Simulation summary

* Co2Zr4N (space group Fd-3m): DFT-r2SCAN shear modulus 80 GPa, Young's modulus 205 GPa
* WMg3N4 (space group Pmn21): DFT-HSE06 theoretical band gap 4.88 eV